At the r2SCAN ΔSCF on r2SCAN+rVV10 geometries level, an O atom (in F4HO2W; bonded to H and O; donating an H bond to O) of the adsorbed product of the step O-WF5* + H2O2 → O-WF4(OOH)* + HF (earlier: WF6 binds at O-H and loses F as HF) on SiO2(101) (α-cristobalite, single SiOH: 4.9 nm⁻²) (θ = 0.61 nm⁻²) (remark: its lab check passed, but had no case like this; the product may have lower forms; less sure, as electrons probably drifted into a level that the hole pulls down) shows a core-level O 1s binding energy (from the vacuum level of the adsorbate-free surface, calibrated to one measured line) of 539.67 eV, a core-level O 1s binding-energy shift (relative to the substrate's own line) of 1.70 eV and a final-state (screening) part of the O 1s shift (relative to the substrate's own line) of -0.24 eV. At the r2SCAN ΔSCF on r2SCAN+rVV10 geometries level, a surface O atom (bonded to H and 2 Hf; 0.1 Å above the adsorbate-free surface's top heavy atom) beside reacted benzotriazole (split into C6H4N3 (on Hf) and H (on O)) on clean monoclinic HfO2(-111) slab (θ = 0.76 nm⁻²) (remark: its lab check passed, but had no case like this; other products may be lower) shows a core-level O 1s binding energy (from the vacuum level of the adsorbate-free surface, calibrated to one measured line) of 536.99 eV, a core-level O 1s binding-energy shift (relative to the substrate's own line) of 1.50 eV, an initial-state part of the O 1s shift (relative to the substrate's own line) of 0.32 eV and a final-state (screening) part of the O 1s shift (relative to the substrate's own line) of 1.18 eV. According to r2SCAN ΔSCF on r2SCAN+rVV10 geometries, an O atom (bonded to C and Nb; accepting 2 H bonds from O; one of 5 alike) of intact adsorbed Nb(OEt)5 on hydroxylated α-Al2O3(0001), with 15.3 bridging OH per nm² (coverage 0.73 per nm²) (remark: its lab check passed, but had no case like this) has a core-level O 1s binding energy (from the vacuum level of the adsorbate-free surface, calibrated to one measured line) of 535.63 eV, a core-level O 1s binding-energy shift (relative to the substrate's own line) of 1.39 eV, an initial-state part of the O 1s shift (relative to the substrate's own line) of 1.66 eV and a final-state (screening) part of the O 1s shift (relative to the substrate's own line) of -0.27 eV. According to r2SCAN ΔSCF on r2SCAN+rVV10 geometries, an O atom (in CH4AlO; bonded to H and Al, and to La of the surface; accepting 2 H bonds from O) of the adsorbed product of the step O-AlMe2* + H2O → O-AlMe(OH)* + CH4 (earlier: AlMe3 monomer binds at O-H and loses Me as CH4) on hydroxyl-terminated hexagonal La2O3(0001) with a surface OH density of 10.0 nm⁻² (θ = 0.83 nm⁻²) (remark: its lab check passed, but had no case like this; one of several forms of this termination; the surface is metastable, as it has a lower form; the product may have lower forms; a little less sure, as it converged slowly) has a core-level O 1s binding energy (from the vacuum level of the adsorbate-free surface, calibrated to one measured line) of 535.92 eV. According to PBEsol ΔSCF on r2SCAN+rVV10 geometries, a surface O atom (bonded to H and Zn, and to Sn of the adsorbate; donating an H bond to O; 0.5 Å above the adsorbate-free surface's top heavy atom) beside the adsorbed product of the step O-Sn(NMe2)3* + H2O → O-Sn(NMe2)2(OH)* + HNMe2 (earlier: Sn(NMe2)4 binds at O-H and loses NMe2 as HNMe2) on hydroxylated wurtzite ZnO(0001), with 5.6 bridging OH per nm² (coverage 0.92 per nm²) (remark: its lab check passed, but had no case like this; the slab has an unscreened polarization field; the slab's own field lowers the top's lines by roughly 0.2 eV against the substrate's; the product may have lower forms) has a core-level O 1s binding energy (from the vacuum level of the adsorbate-free surface, calibrated to one measured line) of 534.60 eV and a core-level O 1s binding-energy shift (relative to the substrate's own line) of 1.08 eV.